Compound & Space group & Method & Electronic permittivity by r2SCAN \\
\hline
BiTaO4 & Pnna & r2SCAN meta-GGA & 5.41 \\
Ba3SrMg4F16 & Cm & r2SCAN meta-GGA & 2.19 \\